Calculated properties

According to r2SCAN, Bi2RuFeO6 (R3) (+3% uniaxial strain along [0001]) has a magnetic moment of 0.4 Bohr magnetons per atom.
According to PBEsol, Br6CoMnTl2 (P-3m1, trigonal) has a magnetic moment of 0.8 Bohr magnetons per atom.
According to PBEsol, Mn3Sn (I4/mmm, tetragonal) has a magnetic moment of 0.2 Bohr magnetons per atom.
According to r2SCAN, FePd2Pt (F-43m, cubic) has a magnetic moment of 1.0 Bohr magnetons per atom.
At the optB88-vdW level, Co3Fe2Ni6Pt (Pm, monoclinic) (biaxially strained by +1% in the (010) plane) shows a magnetic moment of 1.2 Bohr magnetons per atom.
According to PBEsol, 3R-AgNiO2 (R-3m) has a magnetic moment of 0.2 Bohr magnetons per atom.
At the TPSS level, B2FeNi (Amm2, orthorhombic) shows a magnetic moment of 0.3 Bohr magnetons per atom.
At the optB88-vdW level, B4FePt3 (Pm, monoclinic) shows a magnetic moment of 0.1 Bohr magnetons per atom.
At the PBEsol level, RuMoWTiO8 (Pm) shows a magnetic moment of 0.0 Bohr magnetons per atom.
According to rVV10, MoPtSe4 (P2/m) (remark: not the ground state) has a magnetic moment of 0.1 Bohr magnetons per atom.
At the PBEsol level, AgF6MnRb2 (Fm-3m, cubic) (+1.6% [111] uniaxial strain, lateral dimensions fixed) shows a magnetic moment of 0.4 Bohr magnetons per atom.
According to LDA+U, O8TiVW2 (Immm, orthorhombic) (biaxially strained by +2.4% in the (001) plane) (remark: not the ground state) has a magnetic moment of 0.2 Bohr magnetons per atom.